Simulation summary

r2SCAN meta-GGA predicts that ordered In0.25Ga0.75P0.5As0.5 (P-4m2) has a unit-cell edge length a of 3.996 angstrom, a lattice constant c of 11.40 angstrom, a mass density of 4.886 g/cc, a nearest-neighbor distance averaged over all atoms of 2.432 angstrom and an average distance d_avg from P to the 4 nearest atoms of 2.395 angstrom.
RPA@r2SCAN gives ordered Sn0.5Si0.5O2 (Cmmm) a ΔE_f of -2.30 eV/atom.
OFR2 gives RuFeTa6 (Amm2) ((1,1) superlattice) an electronic density of states near the Fermi level (within about 0.4 eV) of 0.692 states/eV per atom.
PET-MAD-S 1.6 (machine-learned potential) gives Os4YLa (Pmma) ((2,2) superlattice) a K_0 of 156 GPa.
DFT-LDA gives PdCu3 (I4/mmm) an electronic density of states near the Fermi level (within about 0.4 eV) of 0.337 states/eV per atom.
r2SCAN+D3(BJ) predicts that ordered Zr0.5Ti0.5SeHBr (R3m) ((1,1) superlattice) has an electron effective mass of 1.73 m0.
HSE06 hybrid DFT gives Li3AgH4Se2S2 (P2) (2 + 2 superlattice) a computed band gap of 3.61 eV.
DFT-LDA gives TlLiBr2Cl2 (P2_1/m) ((2,2) superlattice) a K_0 of 23 GPa.
r2SCAN meta-GGA gives Cu3Zn3Au2 (Pmmm) ((1,1) superlattice) an average distance d_avg from Zn to the 12 nearest atoms of 2.704 angstrom.
DFT (PBEsol) predicts that LaYZn2As2O2 (P4mm) (1 + 1 superlattice) has a directional harmonic mean hole mass ⟨1/m_h*⟩⁻¹ of 0.305 m0 and a median optical excitation energy of 3.865 eV.
HSE06 hybrid DFT predicts that ordered Zr1.5Ti1.5Sn (P-6m2) ((1,1) superlattice) (remark: doubtful: it includes the strain energy of another functional's geometry) has a ΔE_f of -0.29 eV/atom.
DFT (PBEsol) predicts that VCrB2 (Amm2) (1 + 1 superlattice) has a ΔE_f of -0.74 eV/atom.
MACE-MPA-0 (machine-learned potential) predicts that NaCaCl3 (R3c) has a volume per atom of 27.4 Å3/atom.
r2SCAN meta-GGA gives cobalt monosilicide (CoSi) (Pnma) a ΔE_f of -0.41 eV/atom. Experimentally, CoSi (P213) has a formation enthalpy of -100.3 kJ/mol.
mBJ gives AlCoBe4 (F-43m) a directional harmonic mean hole mass ⟨1/m_h*⟩⁻¹ of 0.315 m0 and a median optical excitation energy of 2.165 eV.
HSE06 hybrid DFT gives SnIn (P-3m1) ((4,4) superlattice) an electronic density of states near the Fermi level (within about 0.4 eV) of 0.464 states/eV per atom.
PBEsol+SOC gives Ga2NiCo (P4/mmm) ((3,3) superlattice) a net magnetization of 0.04 μ_B/atom.
r2SCAN meta-GGA gives AlZnAu2Sc4 (R-3m) a ΔE_f of -0.65 eV/atom.
DFT (PBEsol) predicts that LaYCo2Bi4 (P4mm) (1 + 1 superlattice) has a mass density of 10.19 g/cc, a nearest-neighbor distance averaged over all atoms of 2.889 angstrom, a unit-cell edge length a of 4.487 angstrom, a lattice constant c of 9.565 angstrom, an average distance d_avg from La to the 13 nearest atoms of 3.349 angstrom and an average distance d_avg from Y to the 13 nearest atoms of 3.249 angstrom.
DFT-LDA gives AlAgCo2 (P4/mmm) a net magnetization of 0.47 μ_B/atom.
DFT (PBEsol) predicts that Ni3Ir2 (I4/mmm) has an electronic density of states near the Fermi level (within about 0.4 eV) of 1.560 states/eV per atom.
r2SCAN+D3(BJ) gives TaMoO4 (P2/m) an average distance d_avg from Mo to the 6 nearest atoms of 2.125 angstrom.
r2SCAN+D4 predicts that chalcopyrite magnesium silicon diphosphide has a computed band gap of 1.59 eV. When it is measured, the band gap is 2.03 eV (chalcopyrite).
PBEsol+SOC predicts that UCaSi4 (I-4m2) ((1,1) superlattice) has an electronic density of states near the Fermi level (within about 0.4 eV) of 1.085 states/eV per atom, a maximum atom-resolved spin moment of 1.339 μB and a maximum on-site orbital magnetic moment (absolute value) of 1.591 μB.
r2SCAN meta-GGA gives ZrVPt4Ga2 (P-3m1) (2 + 2 superlattice) a ΔE_f of -0.79 eV/atom.
DFT (PBEsol) gives PtIrNb2Si2 (P2_1/c) ((2,2) superlattice) a K_0 of 250 GPa.
PET-MAD-S 1.6 (machine-learned potential) gives RuTa5 (Cmmm) a volume per atom of 17.1 Å3/atom.
revTPSS gives Y3PTe2 (P-3m1) an electronic density of states near the Fermi level (within about 0.4 eV) of 0.468 states/eV per atom.
SevenNet-0 (machine-learned potential) predicts that ordered TiCoNiGa0.5Al0.5 (P-4m2) has a ΔE_f of -0.61 eV/atom.
rMS-RPBEl predicts that CuSrP (P-6m2) has an electronic density of states near the Fermi level (within about 0.4 eV) of 0.234 states/eV per atom.
DFT (PBEsol) predicts that MnCo2Al2Ga2 (P4/mmm) (2 + 2 superlattice) has a ΔE_f of -0.35 eV/atom.
rigid-ion Morse (force field) predicts that SnZrSi2O8 (I-4) ((1,1) superlattice) has a volume per atom of 10.0 Å3/atom.